Simulation summary

According to rev-vdW-DF2, CH₃N(CH₃)CHCH₂* on Al-terminated NiAl(100) (remark: this method missed its lab check on binding energies) has a harmonic ΔG_ads at 200 °C, 10 Pa of -0.94 eV, a harmonic ΔG_ads at 300 °C, 10 Pa of -0.63 eV and a harmonic ΔG_ads at 400 °C, 10 Pa of -0.33 eV.
At the optB88-vdW//rev-vdW-DF2 level, cyclo-CH₂CH₂CH₂CH₂CH₂ adsorbed on the Co/Si-terminated CoSi₂(110) surface (remark: the same calculation in rev-vdW-DF2 missed its lab check on binding energies) shows a harmonic ΔG_ads at 200 °C, 10 Pa of 0.55 eV, a harmonic ΔG_ads at 300 °C, 10 Pa of 0.78 eV and a harmonic ΔG_ads at 400 °C, 10 Pa of 1.01 eV.
According to r2SCAN+rVV10//rev-vdW-DF2, AlH(N(CH3)2)2 adsorbed on Al/Cu-terminated θ-CuAl2(101) (remark: the same calculation in rev-vdW-DF2 missed its lab check on binding energies) has a harmonic ΔG_ads at 200 °C, 10 Pa of -1.15 eV, a harmonic ΔG_ads at 300 °C, 10 Pa of -0.84 eV and a harmonic ΔG_ads at 400 °C, 10 Pa of -0.53 eV.
At the rev-vdW-DF2 level, the Al(CH₃)₃/Rh(100) adsorption system (remark: this method missed its lab check on binding energies) shows a harmonic ΔG_ads at 200 °C, 10 Pa of -0.85 eV, a harmonic ΔG_ads at 300 °C, 10 Pa of -0.55 eV and a harmonic ΔG_ads at 400 °C, 10 Pa of -0.25 eV.
According to rev-vdW-DF2, SiBr₃N(CH₃)₂* on Si-terminated HfSi(210) (cell axes b < c < a) (remark: this method missed its lab check on binding energies) has a harmonic ΔG_ads at 200 °C, 10 Pa of 0.28 eV, a harmonic ΔG_ads at 300 °C, 10 Pa of 0.55 eV and a harmonic ΔG_ads at 400 °C, 10 Pa of 0.83 eV.
According to r2SCAN+rVV10//rev-vdW-DF2, NH₃ on the Sc/Si-terminated ScSi(010) surface (c < a < b setting) (remark: the same calculation in rev-vdW-DF2 missed its lab check on binding energies) has a harmonic ΔG_ads at 200 °C, 10 Pa of -0.04 eV, a harmonic ΔG_ads at 300 °C, 10 Pa of 0.17 eV and a harmonic ΔG_ads at 400 °C, 10 Pa of 0.37 eV.
According to r2SCAN+rVV10//rev-vdW-DF2, the CF₂O/Ir(100) adsorption system (remark: the same calculation in rev-vdW-DF2 missed its lab check on binding energies) has a harmonic ΔG_ads at 200 °C, 10 Pa of 0.36 eV, a harmonic ΔG_ads at 300 °C, 10 Pa of 0.62 eV and a harmonic ΔG_ads at 400 °C, 10 Pa of 0.88 eV.
According to r2SCAN+rVV10//rev-vdW-DF2, Al(CH3CH(CH2)CH3)2(EtCp) adsorbed on Al-terminated Ni2Al3(10-11) (remark: the same calculation in rev-vdW-DF2 missed its lab check on binding energies; an adsorbate's ring lies on the surface, and has nearly left its metal) has a harmonic ΔG_ads at 200 °C, 10 Pa of -0.73 eV, a harmonic ΔG_ads at 300 °C, 10 Pa of -0.40 eV and a harmonic ΔG_ads at 400 °C, 10 Pa of -0.07 eV.
At the r2SCAN+rVV10//rev-vdW-DF2 level, Pt(CH2CHCH2)2 adsorbed on Pt(111) (remark: the same calculation in rev-vdW-DF2 missed its lab check on binding energies) shows a harmonic ΔG_ads at 200 °C, 10 Pa of -2.38 eV, a harmonic ΔG_ads at 300 °C, 10 Pa of -2.07 eV and a harmonic ΔG_ads at 400 °C, 10 Pa of -1.77 eV.
According to r2SCAN+rVV10//rev-vdW-DF2, CH₃F adsorbed at the Si-terminated ZrSi₂(021) surface, indexed with c < a < b (remark: the same calculation in rev-vdW-DF2 missed its lab check on binding energies) has a harmonic ΔG_ads at 200 °C, 10 Pa of 0.70 eV, a harmonic ΔG_ads at 300 °C, 10 Pa of 0.90 eV and a harmonic ΔG_ads at 400 °C, 10 Pa of 1.11 eV.
At the optB88-vdW//rev-vdW-DF2 level, MeCpH adsorbed on Al-terminated D023-ZrAl3(110) (MeCpH: 1-methylcyclopentadiene) (remark: the same calculation in rev-vdW-DF2 missed its lab check on binding energies) shows a harmonic ΔG_ads at 200 °C, 10 Pa of 0.16 eV, a harmonic ΔG_ads at 300 °C, 10 Pa of 0.44 eV and a harmonic ΔG_ads at 400 °C, 10 Pa of 0.72 eV.
At the r2SCAN+rVV10//rev-vdW-DF2 level, NO adsorbed on HfN(100) exposing both Hf and N atoms (remark: the same calculation in rev-vdW-DF2 missed its lab check on binding energies) shows a harmonic ΔG_ads at 200 °C, 10 Pa of -2.08 eV, a harmonic ΔG_ads at 300 °C, 10 Pa of -1.83 eV and a harmonic ΔG_ads at 400 °C, 10 Pa of -1.57 eV.
According to rev-vdW-DF2, Al(Me-amd)(CH₃)₂* on Al-terminated RuAl(100) (Me-amd: N,N'-dimethylacetamidinate) (remark: this method missed its lab check on binding energies) has a harmonic ΔG_ads at 200 °C, 10 Pa of -0.09 eV and a harmonic ΔG_ads at 300 °C, 10 Pa of 0.28 eV.
According to rev-vdW-DF2, SiCl3N(C(CH3)(NCH(CH3)2))(CH(CH3)2) adsorbed on Ni/Si-terminated NiSi(010) (axes b < a < c) (remark: this method missed its lab check on binding energies; a lower, chelated state may have been missed) has a harmonic ΔG_ads at 200 °C, 10 Pa of 0.23 eV, a harmonic ΔG_ads at 300 °C, 10 Pa of 0.56 eV and a harmonic ΔG_ads at 400 °C, 10 Pa of 0.88 eV.
According to rev-vdW-DF2, Al(iPr-amd)I2 adsorbed on Al/Cu-terminated η2-CuAl(001) (axes b < c < a) (iPr-amd: N,N'-diisopropylacetamidinate) (remark: this method missed its lab check on binding energies; some starts fell apart, so it may be short-lived) has a harmonic ΔG_ads at 200 °C, 10 Pa of -0.39 eV, a harmonic ΔG_ads at 300 °C, 10 Pa of -0.06 eV and a harmonic ΔG_ads at 400 °C, 10 Pa of 0.26 eV.
According to r2SCAN+rVV10//rev-vdW-DF2, Mo/N-terminated β-Mo₂N(001) with adsorbed Mo(PF₃)₆ (remark: the same calculation in rev-vdW-DF2 missed its lab check on binding energies) has a harmonic ΔG_ads at 200 °C, 10 Pa of 0.46 eV.
According to r2SCAN+rVV10//rev-vdW-DF2, SiCl₃I adsorbed on Ti₅Si₃(0001) exposing both Si and Ti atoms (remark: the same calculation in rev-vdW-DF2 missed its lab check on binding energies; run without spin, with rev-vdW-DF2's change with spin added; the program warned about an electronic state) has a harmonic ΔG_ads at 200 °C, 10 Pa of -1.28 eV, a harmonic ΔG_ads at 300 °C, 10 Pa of -1.02 eV and a harmonic ΔG_ads at 400 °C, 10 Pa of -0.76 eV.
At the rev-vdW-DF2 level, the Si(CH₃)₃(N(C(CH₃)(NCH₃))(CH₃))–Ni(111) adsorption system (remark: this method missed its lab check on binding energies) shows a harmonic ΔG_ads at 200 °C, 10 Pa of 0.22 eV, a harmonic ΔG_ads at 300 °C, 10 Pa of 0.57 eV and a harmonic ΔG_ads at 400 °C, 10 Pa of 0.93 eV.